First-principles data

- SiCl3CH3* → CH3* + SiCl3* step on ruthenium/silicon-terminated CsCl-type RuSi(110): harmonic transition-state theory on optB88-vdW//rev-vdW-DF2 (remark: the same calculation in rev-vdW-DF2 missed its lab check on barriers; DFT didn't follow the whole path; an earlier saddle may be higher; further bonds break past the saddle) decadic logarithm of the forward rate coefficient in s⁻¹ at 200 °C 2.2, decadic logarithm of the forward rate coefficient in s⁻¹ at 300 °C 3.8, decadic logarithm of the forward rate coefficient in s⁻¹ at 400 °C 4.9, base-10 logarithm of the per-site reverse rate constant in s⁻¹ at 300 °C and unit coverages 0.5, base-10 logarithm of the reactive sticking coefficient at 300 °C -8.1